Ta2VPt (space group Ama2) by PBEsol (remark: the magnetic order is undecided) -> total magnetic moment per atom 0.07 μ_B/atom
NaSbO (space group #11) by r²SCAN -> calculated Eg 0.00 eV
UAu2Al (space group Pnma) by PBE -> theoretical density 13.29 g/cm³, formation energy ΔEcp relative to the most competing phases 72 meV atom⁻¹, atomization energy per atom 4.22 eV/atom, DOS at EF 1.57 per eV per atom
KEuPdO₃ (space group #12) by PBEsol -> f → unoccupied band transition energy within Hubbard-I 7.5 eV
SrCaFe₂O₆ (space group #155) by r2SCAN+U -> volume per atom 11.1 Å^3/atom
MnGeO4 (space group Cmmm) by r2SCAN+U -> B0 251 GPa
KAg(CO₃)F (space group #26) by r²SCAN -> total magnetic moment per atom 0.00 μ_B/atom
LaAu2Si2 (space group I4/mmm) by r²SCAN -> total magnetic moment per atom 0.00 μ_B/atom